DFT results

At the HSE06 on r2SCAN+rVV10 geometries level, h-BN-like ZnO with 8.33% Y and 4.17% compensating vacancies on the cation sublattice, constrained to be planar (fully relaxed Zn42Y4O48 supercell, one special quasi-random structure) (remark: not checked against measurements) shows a highest filled level relative to the wurtzite phase's (aligned at the anions) of -0.01 eV and a lowest empty level relative to the wurtzite phase's (aligned at the anions) of 0.00 eV.
According to DD-RSH-CAM, an interstitial Fe atom (Fe(i)) in ZnTe (remark: a lower state may be missing; this method missed its lab check) has a highest stable charge of 2 e.